a (110)-oriented Al2Zn3Mg2 surface (C2/m) (t_film = 11.1 Å) was studied in PBEsol, where its density of states within about 0.2 eV of the Fermi energy equals 0.362 states/eV per atom.
a (0001)-oriented Al2HfSc4 surface (R-3m) (t_film = 21.8 Å) was studied in PBEsol, where its density of states within about 0.2 eV of the Fermi energy equals 1.219 states/eV per atom.
a (010)-oriented Pt2GeBi surface (Pbcm) (t_film = 7.3 Å) was studied in HSE06, where its density of states within about 0.2 eV of the Fermi energy equals 0.258 states/eV per atom.
a (110)-oriented RhMo4V5 surface (P4/mmm) (t_film = 8.6 Å) was studied in HSE12, where its density of states within about 0.2 eV of the Fermi energy equals 0.534 states/eV per atom.
a (110)-oriented ZnRhSc2 surface (Fm-3m) (t_film = 11.5 Å) was studied in optB86b-vdW (remark: doubtful), where its density of states within about 0.2 eV of the Fermi energy equals 0.726 states/eV per atom.
Within PBEsol, a (101)-oriented AlIr4 surface (I4/m) (t_film = 9.7 Å) is found to have a density of states within about 0.2 eV of the Fermi energy of 0.914 states/eV per atom.
Within optB88-vdW, a (010)-cut slab of Al2GaNiPd2Hf3 (t_film ≈ 12 Å, surface ∥ parent {10-10}_hex, Pt replacing the outermost Pd) is found to have a density of states within about 0.2 eV of the Fermi energy of 0.574 states/eV per atom.
Within LDA, a (11-20)-oriented δ-Al3Pd2 surface (P-3m1) (t_film = 6.3 Å) (remark: doubtful: the k-mesh, or the interpolation on it, may be too coarse) is found to have a density of states within about 0.2 eV of the Fermi energy of 0.475 states/eV per atom.
Within LDA, a (101)-oriented Ga2V6C surface (I4/mmm) (t_film = 17.6 Å) is found to have a density of states within about 0.2 eV of the Fermi energy of 0.852 states/eV per atom.
Within LDA, a (010)-oriented Ga2RuMg surface (P2_1/c) (t_film = 7.4 Å) is found to have a density of states within about 0.2 eV of the Fermi energy of 0.502 states/eV per atom.
CuAgHf2 (P4mm) was studied in r2SCAN+SOC, where its density of states within about 0.2 eV of the Fermi energy equals 0.522 states/eV per atom and its mean Fermi speed equals 4.580 10⁵ m/s.
a (100)-oriented Ga2ZnPt2 surface (P4/mbm) (t_film = 3.5 Å) was studied in r2SCAN+SOC, where its density of states within about 0.2 eV of the Fermi energy equals 0.588 states/eV per atom.
A (110)-cut slab of VCo (around 10 angstroms thick, outermost cobalt swapped out for copper) was studied in PBEsol, where its density of states within about 0.2 eV of the Fermi energy equals 1.554 states/eV per atom, its near-EF spin polarization equals 4.06 % and its maximum local spin moment equals 0.841 μ_B.
a (010)-oriented Ir2YB2 surface (Fddd) (t_film = 6.9 Å) was studied in r2SCAN+SOC, where its density of states within about 0.2 eV of the Fermi energy equals 0.432 states/eV per atom.
Within LDA, a (110)-cut slab of AgPdSr2 (around 13 angstroms thick, outermost silver swapped out for copper) (remark: doubtful) is found to have a density of states within about 0.2 eV of the Fermi energy of 0.516 states/eV per atom.
a (010)-oriented Ru2GdB2 surface (Fddd) (t_film = 4.4 Å) was studied in HSEsol, where its density of states within about 0.2 eV of the Fermi energy equals 0.467 states/eV per atom, its near-EF spin polarization equals 2.20 % and its maximum local spin moment equals 7.060 μ_B.
Within LDA, a (100)-cut slab of Ta4N5 (with a thickness of about 14 Å) is found to have a density of states within about 0.2 eV of the Fermi energy of 0.297 states/eV per atom.
Within mTASK, a (11-20)-oriented NiBa2Ge surface (R3m) (t_film = 4.3 Å) is found to have a density of states within about 0.2 eV of the Fermi energy of 0.896 states/eV per atom.
Within PBEsol, a (001)-oriented Pd2MgAs surface (Pnma) (t_film = 11.2 Å) is found to have a density of states within about 0.2 eV of the Fermi energy of 0.451 states/eV per atom.
Within MGGAC, a (11-20)-oriented SnPtSc surface (P6_3mc) (t_film = 9.0 Å) is found to have a density of states within about 0.2 eV of the Fermi energy of 0.585 states/eV per atom.
A (101)-cut slab of Pd4Si (around 9 angstroms thick, outermost palladium swapped out for silver) was studied in r2SCAN, where its density of states within about 0.2 eV of the Fermi energy equals 0.347 states/eV per atom.
a (110)-oriented Ni2ZrMg surface (Fm-3m) (t_film = 4.4 Å) was studied in PBEsol, where its density of states within about 0.2 eV of the Fermi energy equals 0.961 states/eV per atom.
Within PBEsol+D3(BJ), α-elemental tin (Fd-3m) is found to have a density of states within about 0.2 eV of the Fermi energy of 0.073 states/eV per atom.
Within r2SCAN, the (110) surface of Ta3MoSi2 (Fmm2) (8.7 Å film) is found to have a density of states within about 0.2 eV of the Fermi energy of 0.591 states/eV per atom.